Computed values

PBEsol+DMFT gives Ru8Ag (I4/mmm) a largest lasting moment of a d shell in the paramagnet of 0.124 μB, a largest instantaneous moment of a d shell of 1.594 μB and a mass enhancement of the quasiparticles of 1.224.
PBEsol+DMFT gives GaNiV6 (#200) (in the unit cell of Mo6NiGa) a largest lasting moment of a d shell in the paramagnet of 0.583 μB, a largest instantaneous moment of a d shell of 2.025 μB and a mass enhancement of the quasiparticles of 1.613.
PBEsol+DMFT predicts that Pt2Fe3Rh2Ir (#69) has a largest lasting moment of a d shell in the paramagnet of 2.582 μB and a largest instantaneous moment of a d shell of 2.808 μB.
PBEsol+DMFT predicts that Zr2FeZn3 (P63/mmc) has a largest lasting moment of a d shell in the paramagnet of 0.798 μB, a largest instantaneous moment of a d shell of 1.950 μB and a mass enhancement of the quasiparticles of 1.383.